{"compound": "vapor-phase conversion of TaI₅ and Si₂H₆ into TaHI₄ and SiH₃SiH₂I by exchange of ligands", "method": "r²SCAN-D4//ωB97X-D3(BJ)", "remark": "not checked against measurements", "298 K reaction enthalpy [kJ mol⁻¹]": 16.9}
{"compound": "methyl-terminated amorphous SiO₂ with residual OH (2.8 Si-CH₃ and 1.4 OH per nm²), a model of SiOCH", "system": "inhibitor layer of CF3COOH (bound by CF3COOH + OH* → C2O2F3* + H2O), 1.45 nm² periodic slab model", "method": "HSE06-D3(BJ)//r²SCAN+rVV10", "remark": "r2SCAN+rVV10 missed its lab check on layers' densities and losses; another form might fill its gaps; one patch of a glass that a learned potential made; the slab may have a lower form; this layer may not form", "differential adsorption reaction energy per molecule, 0 → 0.7 molecules/nm² (negative = exothermic) [eV]": -0.01, "differential adsorption reaction energy per molecule, 0.7 → 1.4 molecules/nm² (negative = exothermic) [eV]": 0.97}